{"formula": "ZnHgCdS3", "sg": "P3m1, #156", "case": "(11-20) surface, 4.0 Å film", "xc": "HSE06@PBE", "EA [eV]": 3.67}
{"formula": "B2 potassium chloride", "case": "(1 1 0) surface, 16.3 Å film", "xc": "PBE", "EA [eV]": 1.31, "lab value": "KCl (Fm-3m): electron affinity = 0.413 eV"}